DFT results

SiH2 adsorbed on Si-terminated IrSi(011) (axes b < a < c) was studied in rev-vdW-DF2 (remark: some starts fell apart, so it may be short-lived), where its d_min(Si–Ir), adsorbate Si to surface Ir equals 2.37 Å and its Si–H bond distance in the adsorbate equals 1.50 Å.